Formula; Symmetry; System; measured; Functional; Remark; Result
rutile HfO2; -; -; HfO2 (phase not stated): formation enthalpy -1094 kJ/mol; PBE; doubtful: it includes the strain energy of another functional's geometry; formation energy from the elements -3.50 eV per atom
GeSi2N4; P21/m; (010) surface, 5.9 Å film; -; PBE+D3; doubtful: it includes the strain energy of another functional's geometry; E_surf 2.61 J/m2
trigonal InGaAlAs3; P3m1, No. 156; (11-20) surface, 6.2 Å thin film; -; HSEsol; -; E_vac − E_VBM 5.57 eV
monoclinic Y2AlSi2; C2/m, No. 12; -; -; r2SCAN+SOC; -; N(E) within ~0.4 eV of EF 0.395 states/eV per atom
NaH6TeO6F; R3; -; -; HSE06; -; "calculated widest gap in the density of states around EF 5.523 eV; calculated energy separation between the highest filled and lowest empty states 5.523 eV"
tetragonal IrO2; P4_2/mnm, No. 136; (100) surface, 11.4 Å thin film; -; PBE; -; N(E) within ~0.2 eV of EF 0.837 states/eV per atom
orthorhombic ordered Hf0.8Zr0.2N; Immm, No. 71; -; -; PBE; -; "cell length a 3.212 Å; b 4.545 Å; cell length c 16.10 Å; ρ 12.37 g/cm³; mean distance to the closest neighbouring atom 2.258 Å; minimum nearest-neighbour distance 2.241 Å"
BaTa2O6; Pbam; (100) surface, 12.2 Å film; -; SevenNet-l3i5+D3(BJ) (machine-learned potential); -; E_surf 0.98 J/m2
CuPt-ordered InP0.5As0.5; -; neutral native As interstitial (As_i), pure-element reservoirs, 28-atom supercell; -; MACE-MPA-0+D3(BJ) (machine-learned potential); -; E_f 2.11 eV
gamma-CuTi-type TiAg; -; (100) surface, 8.7 Å thin film; -; PBE; -; E_surf 1.59 J/m2
hexagonal ordered GaTe0.5Se0.5; P6_3mc, No. 186; -; -; PBE+D3(BJ); -; compression modulus 29 GPa
TaNbC2; P3m1; neutral Ta vacancy, 36-atom cell, from the pure elements; -; PET-OMat-S (machine-learned potential); -; E_f 4.39 eV
orthorhombic Mo3ReS8; Pmm2, No. 25; -; -; PBE+D3(BJ); -; N(E) within ~0.4 eV of EF 0.240 states/eV per atom
anatase-type ZrO2; -; (110) surface, 7.0 Å thin film; ZrO2 (monoclinic, P21/c): mean surface energy 1.9 J/m² (surface enthalpy, derived from experimental data); MACE-MPA-0 (machine-learned potential); -; E_surf 1.45 J/m2
Cu2O; Cmme; N substituting for O, under +2.4% of biaxial strain in the (110) plane, 12.5% N; -; PBE; -; "b 6.239 Å; cell length c 4.412 Å; average bond length at the dopant site (4 nearest neighbors) 1.824 Å; relative change in mean atomic volume -0.728 %"
tetragonal TiAu2; I4/mmm, No. 139; (001) surface, 8.5 Å thin film; -; WC; doubtful: it includes the strain energy of another functional's geometry; E_surf 1.90 J/m2
InScN2; P3m1; (11-20) surface, 3.5 Å film; -; PBEsol; -; "mean distance to the closest neighbouring atom 2.019 Å; z_max − z_min of the slab's atomic positions 2.090 Å; minimum nearest-neighbour distance 1.996 Å"
Pd2TeS3; P21; -; -; PBE; -; "cell length a 6.121 Å; b 6.041 Å; cell length c 6.225 Å; ρ 6.340 g/cm³; mean distance to the closest neighbouring atom 2.448 Å; conventional unit-cell parameter β 96.50 degrees"
monoclinic ordered ZrS0.5SeTe0.5; Pm, No. 6; 2D slab, 2-layer; -; vdW-DF-C09; doubtful; N(E) within ~0.2 eV of EF 0.123 states/eV per atom
rhombohedral Al4C3; -; (10-11) surface, 14.4 Å thin film; -; SevenNet-0+D3(BJ) (machine-learned potential); -; E_surf 1.89 J/m2
orthorhombic TiNbSi4; Amm2, No. 38; (010) surface, 5.3 Å thin film; -; MACE-MPA-0 (machine-learned potential); -; E_surf 2.07 J/m2
hexagonal ordered Hf0.5Zr0.5N; P-6m2, No. 187; -; -; WC; -; N(E) within ~0.4 eV of EF 0.274 states/eV per atom
tetragonal ordered HgS0.8Se0.2; I-4m2, No. 119; (100) surface, 4.2 Å thin film; -; PBEsol; -; E_vac − E_VBM 5.42 eV
trigonal ordered W0.5Mo0.5Se2; P-3m1, No. 164; neutral Se on the Mo site (Se_Mo), pure-element reservoirs, 36-atom supercell; -; r2SCAN+D3(BJ); doubtful; E_f 5.28 eV
rhombohedral LaLuAl2O6; R3, No. 146; -; -; vdW-DF-C09; -; formation energy from the elements -3.58 eV per atom
tetragonal ordered Sn0.2Si0.8C; I-4, No. 82; neutral Sn on the Si site (Sn_Si), pure-element reservoirs, 30-atom supercell; -; LDA; doubtful: it includes the strain energy of another functional's geometry; E_f 2.52 eV
monoclinic ordered W0.4Mo0.6S0.6Se1.4; Cm, No. 8; -; -; rVV10; -; V/N 20.5 Å³/atom
In2Ga2AlP5; R3m; (11-20) surface, 4.0 Å film; -; r²SCAN; -; E_surf 0.63 J/m2
cubic Cs4SnS4; P-43m, No. 215; -; -; PBEsol; -; V/N 36.9 Å³/atom
tetragonal AgInSe2; P4/nmm, No. 129; -; -; WC; -; N(E) within ~0.2 eV of EF 0.287 states/eV per atom
alpha-Sn; Fd-3m, No. 227; -; a = 6.491 Å (α, diamond, 298 K), density 5.7 g/cm³ (less dense allotrope); PBE; -; "cell length a 6.656 Å; ρ 5.347 g/cm³; mean distance to the closest neighbouring atom 2.882 Å; closest contact distance among atoms other than hydrogen 2.882 Å"
CuPt-ordered In0.5Ga0.5Sb; -; Sn dopant on an In site (Sn_In), substitution level 1/7; -; RPBE; doubtful; energy of substitution 0.33 eV